When CCHC(ads) → CHC(ads) + C(ads) on Ni(111) is calculated with harmonic transition-state theory on optB88-vdW//rev-vdW-DF2 (remark: the same calculation in rev-vdW-DF2 missed its lab check on barriers), the log10(kf/s⁻¹) at 200 °C is 0.1, the log10(kf/s⁻¹) at 300 °C is 2.5, the log10(kf/s⁻¹) at 400 °C is 4.1 and the base-10 logarithm of the per-site reverse rate constant in s⁻¹ at 300 °C and unit coverages is 4.1.
We ran r2SCAN+rVV10 on one Kr atom in OSG network (SiCOH) of composition Si30C10O55H30 with a third as many CH3 groups as silicon atoms (remark: not checked against measurements; the glass is a bond-switching model) and found that its insertion energy at the most favorable site (from the gas phase, negative when bound, median across 5 cells) is -0.26 eV and its ΔE_sol with ZPE (most stable site, relative to the free gas, < 0 if bound, median of 5 cells) is -0.25 eV.
We ran r2SCAN on r2SCAN+rVV10 geometries on a surface O atom (bonded to 2 Si; 2.3 Å below the surface's top heavy atom; one of 4 alike) of α-cristobalite SiO2(101) with 4.9 OCH3 per nm² and found that its Bader charge on O in the ground state is -1.61 e and its Bader charge on O in the core-hole state, including the charge of the hole is -0.89 e.
We ran LAK on r2SCAN geometries on an In atom (with a share of the trapped electrons; neighbours O at 2.22, 2.23 and 2.26 Å; H at 1.82 Å; nearest metal In at 2.84 Å; 1.82 Å from the defect) at an O vacancy holding one H (charge -1; as H on metal; the missing O was bonded to 4 In; nearest metals In at 1.9 Å, In at 2.0 Å, In at 2.5 Å, In at 2.7 Å and Ga at 3.6 Å) in low-density a-InGaZnO4 model with ρ = 5.53 g·cm⁻³ (remark: such values missed their lab check, which had only other elements; a learned potential made the glass; metals trap two of the electrons, and in HSE06 such forms are almost never as stable as charge +1; includes a lasting rearrangement of the glass) and found that its QCC C_Q for In-115 is -337 MHz and its η (EFG) is 0.31.
We ran B3LYP-D4/C-PCM with 12 explicit outer waters on [Co(C2H8N2)(OH)(H2O)3]⁺ in aqueous solution (octahedral, quartet, ligand bound by 2 amine N; ligand, in any protonation state: ethylenediamine) and found that its ⟨r(Co–N_amine)⟩ is 2.162 Å, its ⟨r(Co–OOH)⟩ is 2.031 Å, its average Co–OH₂ bond length is 2.218 Å, its number of hydrogen bonds accepted from the solute by outer-shell water molecules is 7 and its number of hydrogen bonds accepted from outer-sphere water molecules is 4.
We ran r2SCAN+rVV10//rev-vdW-DF2 on CH3C(CH3)NC* → CH3C(CH2)NC* + H* on Si-precovered Ni/Si-terminated NiSi(111) (13.0 Si/nm²) (slab area 1.16 × 10⁻¹⁴ cm² per cell) (remark: not checked against measurements; the surface itself rearranges) and found that its ΔE of reaction with adsorbates at infinite separation is -0.04 eV.
When an isolated neutral C–O atom pair (lowest electronic state obtained, classical binary collision, repulsive part of the potential only, energy in the centre-of-mass frame) is calculated with scalar-relativistic CCSD(T) (remark: not checked against measurements), the momentum-transfer cross section at 100 eV is 1.11 Å², the momentum-transfer cross section at 300 eV is 0.625 Å², the momentum-transfer cross section at 1000 eV is 0.230 Å² and the momentum-transfer cross section at 3000 eV is 0.0758 Å².
When the reaction N-H* + SiMe2Cl2 → N-SiMe2Cl* + HCl (SiMe2Cl2 = dichlorodimethylsilane) on non-crystalline Si3N4 with 4.3 surface NH2 and 4.3 surface NH per square nanometer (10 Pa gas pressure, 1.16 nm² cell) is calculated with transition-state theory on ωB97M-V//r2SCAN+rVV10 (remark: r2SCAN+rVV10 missed its lab check on sticking probabilities; its edge-sharing tetrahedra may be unusually reactive; one patch of a glass that a learned potential made; the slab has a lower form), the Arrhenius activation energy for reaction from the adsorbed state (250 °C) is 0.64 eV, the log10(k/s⁻¹) from the adsorbed state at 250 °C is 6.3 and the decadic logarithm of the reaction probability per incident molecule at 250 °C is -5.6.
We ran PBEsol on HSE06 geometries on a nearest-neighbor Al_Zn–V_Zn pair in wurtzite ZnO (charge +1, spin 1, about Cs symmetry, nucleus: Al with 4 O at 1.73 to 1.81 Å, part of the defect, 4.8 Å from the atom with the most spin) and found that its ²⁷Al CQ is -5.67 MHz and its N↑ − N↓ in the atom's Voronoi cell is 0.000 electrons.
We ran r2SCAN+rVV10 on polar orthorhombic (Pca21) ZrO2 with Ce on 6.25% of the cation sites (fully relaxed, one Zr30Ce2O64 SQS, uniform switching through the tetragonal P4_2/nmc structure) (remark: not checked against measurements) and found that its ferroelectric switching barrier is 33.1 meV per formula unit, its energy of the polarization-reversed state with respect to the starting state, for a fixed dopant arrangement is 2.7 meV per formula unit and its c-axis spontaneous polarization, half the polarization change on switching is 51.0 μC cm⁻².
We ran optB88-vdW//rev-vdW-DF2 on the reaction of adsorbed MoOCl4 with adsorbed SiH3 to form adsorbed MoOCl3 and SiH3Cl on Mo(110) (remark: this method puts whole depositions too far uphill) and found that its ΔE of reaction with adsorbates at infinite separation is -0.06 eV.
We ran HSE on Ni3Sn-type La3Al in P63/mmc (r2SCAN structure) and found that its ballistic conductance per unit area across the (0001) plane is 0.378 ×10¹⁵ S/m², its ballistic conductance per unit area across the (10-10) plane is 0.527 ×10¹⁵ S/m², its ballistic conductance per unit area across the (11-20) plane is 0.520 ×10¹⁵ S/m² and its ballistic conductance per unit area across the (10-11) plane is 0.472 ×10¹⁵ S/m².
When wz-AlN with a cation-site La concentration of 8.33% ((0001) film, εxx = εyy = -3%, single SQS cell (Al44La4N48)) is calculated with GGA-PBEsol (remark: not checked against measurements), the ε11^S (static, ⊥ c) is 9.74 and the low-frequency dielectric constant for E ∥ c, clamped cell is 11.71.
When interstitial O at the coincidence interface of Al-terminated θ-CuAl2(001) with Ti(0001) (one solute atom per 1.08 nm², matched at 3:15 surface cells, rotated by 15°, Ti strained by 0.1% and -3.6%) is calculated with r²SCAN (remark: not checked against measurements; an idealized interface, with no sites tried inside the Ti; the partner has distorted; the host has moments that may be an artifact; the interface was relaxed in a higher electronic state), the most negative segregation energy from an interstitial site in bulk CuAl2 (negative if segregation is favoured) is -1.25 eV.
We ran LDA + Kubo-Greenwood on PBEsol geometries on randomly distributed Al vacancies in Al3Ti in I4/mmm, No. 139 (D0₂₂ structure, 6.2 defects per 100 lattice sites, i.e. 8% of the Al sublattice, static lattice, directionally averaged) (remark: not checked against measurements) and found that its electrical resistivity in the T → 0 limit is 102 uOhm cm and its concentration-normalised residual resistivity of the defects is 16 μΩ cm per % of sites.
We ran binary-encounter-Bethe (BEB) theory on Hartree-Fock orbitals with an ωB97M-V threshold on gaseous AlMeI (name: iodo(methyl)aluminium) (remark: not checked against measurements) and found that its electron collisional ionisation rate coefficient in a Maxwellian plasma with kT_e = 2 eV is 9.1e-16 m³/s, its electron collisional ionisation rate coefficient in a Maxwellian plasma with kT_e = 3 eV is 5.4e-15 m³/s, its electron collisional ionisation rate coefficient in a Maxwellian plasma with kT_e = 5 eV is 2.7e-14 m³/s and its electron collisional ionisation rate coefficient in a Maxwellian plasma with kT_e = 10 eV is 1.1e-13 m³/s.
When the gas-phase oxidative addition RhH(CO)3 + H2O → RhH2(OH)(CO)3 is calculated with r2SCAN-D4//ωB97X-D3(BJ) (remark: the same calculation in ωB97M-V missed its lab check on transition metals' reaction enthalpies; a species has a lower, rearranged form), the H(products) − H(reactants) at 298 K is 62.7 kJ/mol.
We ran RPBE//rev-vdW-DF2 on Cu(CH3C(O)CHC(CH2)O)(P(CH3)3) adsorbed on Cu(111) (remark: the same calculation in rev-vdW-DF2 missed its lab check) and found that its formation energy relative to Cu(s), CH4(g), H2O(g), PH3(g) and H2(g) is 9.14 eV.
We ran ωB97M-V//ωB97X-D3(BJ) on the fragmentation of gaseous TaO(OH)3 into TaO(OH)2 and OH⁻ upon electron capture (remark: not checked against measurements) and found that its Eth (thermochemical, 0 K) is 3.78 eV.
When a C atom (bonded to 3 H and C; 2.2 Å above the adsorbate-free surface's top heavy atom; one of 2 alike) of intact adsorbed GaEt3 on pristine (-111) facet of m-HfO2 (areal coverage of 0.76 per square nanometer) is calculated with HSE06 ΔSCF on r2SCAN+rVV10 geometries (remark: its lab check passed, but had no case like this), the C 1s core ionization energy (relative to the vacuum level of the surface with no adsorbate, calibrated using one experimental peak) is 289.27 eV.
We ran r2SCAN+rVV10 + transition-state theory with a kT/h prefactor on missing O atom near the interface of amorphous SiO2 with amorphous InGaZnO4, atomistic model 2 (5.4 Å into the amorphous SiO2 from interface 1, total charge 0, reaction: Si-Si + HCl → Si-Cl + H-Si) (remark: one path at one site in one model; may include a change elsewhere in the stack; not checked against measurements) and found that its log10 kf (kf in s⁻¹, ZPE-corrected) at 125 °C is -7.6, its log10 kf (kf in s⁻¹, ZPE-corrected) at 400 °C is 1.0, its log10 k_−1 (k_−1 in s⁻¹, reverse step, ZPE-corrected) at 125 °C is -2.9 and its log10 k_−1 (k_−1 in s⁻¹, reverse step, ZPE-corrected) at 400 °C is 3.8.
We ran PBEsol on HSE06 geometries on Cr on Ga's site in β-Ga2O3 in C2/m (charge +1, spin 1, on the Ga site with 6 O at a mean 2.00 Å, about Cs symmetry, nucleus: Ga with 6 O at 1.93 to 2.12 Å, 3.14 Å from the atom with the most spin, mean of 2 alike) (remark: the isotropic part lacks core polarization) and found that its ⁶⁹Ga isotropic hyperfine coupling is 21.1 MHz and its Ga-69 dipolar hyperfine constant A_dip (A∥ = A_iso + 2A_dip) is 1.01 MHz.
When the reaction [C4H10O3P]H* + MoO2Cl2 → [C4H10O3P]MoO2Cl* + HCl at a full inhibitor layer of butylphosphonic acid (bound by BuPO3H2 + OH* → PC4H10O3* + H2O; 4.5 per nm²) on hydroxylated monoclinic ZrO2(-111), with 4.5 bridging OH per nm² (1.33 nm² cell, gas at 10 Pa) is calculated with transition-state theory on r2SCAN+rVV10 (remark: not checked against measurements; a chelated product may be lower; an unconfirmed saddle; the reference layer relaxed to a lower form; the separated products may be too high; with estimated vibrations), the log10 of the site-normalized net reaction rate in s⁻¹ at 250 °C, with competing channels neglected is -2.5, the log10 of the site-normalized net reaction rate in s⁻¹ at 400 °C, with competing channels neglected is -2.0 and the log10 of the site-normalized net reaction rate in s⁻¹ at 550 °C, with competing channels neglected is -1.6.
When an antiparallel HfSe2 bilayer at the midpoint of the sliding path from AbC AcB to AbC BaC (+4% in-plane biaxial strain, sites labeled bottom to top, uppercase for anions and lowercase for cations) is calculated with rev-vdW-DF2 (remark: not checked against measurements; sensitive to the choice of valence shells), the relative energy ΔE (reference: AbC AcB stacking) is 14.09 meV per unit cell and the interlayer distance between facing atomic planes is 3.213 Å.